DFT results

Crystal; System; Theory; Remark; Activation energy of the vacancy hop relative to Hf's own (barrier difference less binding) [eV]
amorphous Hf₄₁Si₁₁N₄₈ with one Hf atom replaced by Ag; average over sites; PBEsol on r2SCAN geometries; "not checked against measurements; a learned potential made the glass; some hops end in hardly any well; some hops differ from the host atom's; sites were chosen for an easy hop of the host's atom"; -1.10
amorphous Hf₄₁Si₁₁N₄₈ with one Hf atom replaced by Ru; average over sites; RPBE on r2SCAN geometries; "not checked against measurements; a learned potential made the glass; the electronic state varies in some hops; some hops differ from the host atom's; some hops don't start from their lowest state; sites were chosen for an easy hop of the host's atom"; -0.06